Simulation summary

Formula  Space group  System  Theory  Remark  Result
Ba2Ca2Bi3  C2/m  (10-1) surface  r²SCAN  on (10−1), next to Ba, Bi and Ca  N<sub>2</sub> dissociation barrier relative to the adsorbed molecule at the r2SCAN level 2.87 eV; dissociative adsorption barrier of gas-phase N<sub>2</sub> (r2SCAN) 2.62 eV; adsorption energy ΔE<sub>ads</sub> of N<sub>2</sub> dissociated into neighboring fragments, calculated with r2SCAN 1.72 eV; TS energy for N<sub>2</sub> bond scission calculated with the r2SCAN meta-GGA 2.618 eV
Mo3FeB3  Cmcm  (130) surface  r²SCAN  on (130), next to Fe and Mo  N<sub>2</sub> dissociation barrier relative to the adsorbed molecule at the r2SCAN level 0.99 eV
Sr7Sn3O2  Cmmm  (010) surface  r²SCAN  on (010), next to Sn and Sr  N<sub>2</sub> dissociation barrier relative to the adsorbed molecule at the r2SCAN level 1.61 eV; dissociative adsorption barrier of gas-phase N<sub>2</sub> (r2SCAN) 1.41 eV; adsorption energy ΔE<sub>ads</sub> of N<sub>2</sub> dissociated into neighboring fragments, calculated with r2SCAN 0.29 eV; TS energy for N<sub>2</sub> bond scission calculated with the r2SCAN meta-GGA 1.408 eV
Ba4Sn2O  P21/m  (110) surface  r²SCAN  on (110), next to Ba and Sn  N<sub>2</sub> dissociation barrier relative to the adsorbed molecule at the r2SCAN level 1.55 eV; dissociative adsorption barrier of gas-phase N<sub>2</sub> (r2SCAN) 0.97 eV; adsorption energy ΔE<sub>ads</sub> of N<sub>2</sub> dissociated into neighboring fragments, calculated with r2SCAN 0.02 eV; TS energy for N<sub>2</sub> bond scission calculated with the r2SCAN meta-GGA 0.967 eV
Li2Y2Zn15  R-3m  (0001) surface  r²SCAN  on the YZn3 side of (0001), next to Y and Zn  N<sub>2</sub> dissociation barrier relative to the adsorbed molecule at the r2SCAN level 1.21 eV; dissociative adsorption barrier of gas-phase N<sub>2</sub> (r2SCAN) 0.76 eV; TS energy for N<sub>2</sub> bond scission calculated with the r2SCAN meta-GGA 0.759 eV
Mn2FeAl3  P4/mmm  (103) surface  r²SCAN  on (103), next to Al and Mn  N<sub>2</sub> dissociation barrier relative to the adsorbed molecule at the r2SCAN level 1.50 eV; dissociative adsorption barrier of gas-phase N<sub>2</sub> (r2SCAN) 1.26 eV; adsorption energy ΔE<sub>ads</sub> of N<sub>2</sub> dissociated into neighboring fragments, calculated with r2SCAN -0.72 eV; TS energy for N<sub>2</sub> bond scission calculated with the r2SCAN meta-GGA 1.263 eV
TbHfON  R3m  (0001) surface  r²SCAN  on the Tb side of (0001), next to Tb  N<sub>2</sub> dissociation barrier relative to the adsorbed molecule at the r2SCAN level 1.49 eV; adsorption energy ΔE<sub>ads</sub> of N<sub>2</sub> dissociated into neighboring fragments, calculated with r2SCAN -3.21 eV; TS energy for N<sub>2</sub> bond scission calculated with the r2SCAN meta-GGA -0.942 eV
orthorhombic Ca<sub>4</sub>Ga<sub>3</sub>Ge(001)  Pmm2  -  r²SCAN  on the second side of (001), next to Ca and Ga  N<sub>2</sub> dissociation barrier relative to the adsorbed molecule at the r2SCAN level 1.02 eV; dissociative adsorption barrier of gas-phase N<sub>2</sub> (r2SCAN) 0.81 eV; adsorption energy ΔE<sub>ads</sub> of N<sub>2</sub> dissociated into neighboring fragments, calculated with r2SCAN -0.45 eV; TS energy for N<sub>2</sub> bond scission calculated with the r2SCAN meta-GGA 0.806 eV
orthorhombic CO<sub>2</sub>Ti<sub>3</sub>(010)  Fddd  -  r²SCAN  on (010), next to C and Ti  N<sub>2</sub> dissociation barrier relative to the adsorbed molecule at the r2SCAN level 1.79 eV; dissociative adsorption barrier of gas-phase N<sub>2</sub> (r2SCAN) 1.06 eV; adsorption energy ΔE<sub>ads</sub> of N<sub>2</sub> dissociated into neighboring fragments, calculated with r2SCAN -0.98 eV; TS energy for N<sub>2</sub> bond scission calculated with the r2SCAN meta-GGA 1.062 eV
tetragonal AlFe<sub>7</sub>(001)  I4/mmm  -  r²SCAN  on the Fe side of (001), next to Fe  N<sub>2</sub> dissociation barrier relative to the adsorbed molecule at the r2SCAN level 1.25 eV; dissociative adsorption barrier of gas-phase N<sub>2</sub> (r2SCAN) 0.58 eV; adsorption energy ΔE<sub>ads</sub> of N<sub>2</sub> dissociated into neighboring fragments, calculated with r2SCAN -2.23 eV; TS energy for N<sub>2</sub> bond scission calculated with the r2SCAN meta-GGA 0.578 eV
monoclinic Se<sub>8</sub>V<sub>5</sub>(11-1)  C2/m  -  r²SCAN  on (11−1), next to Se and V  N<sub>2</sub> dissociation barrier relative to the adsorbed molecule at the r2SCAN level 4.83 eV; dissociative adsorption barrier of gas-phase N<sub>2</sub> (r2SCAN) 4.58 eV; adsorption energy ΔE<sub>ads</sub> of N<sub>2</sub> dissociated into neighboring fragments, calculated with r2SCAN 3.58 eV; TS energy for N<sub>2</sub> bond scission calculated with the r2SCAN meta-GGA 4.579 eV